Calculated properties

PBEsol run on tetragonal Y₈O₈STe₃ (space group P4/mmm), pressure: 2 GPa finished: atomic volume = 17.7 Å³/atom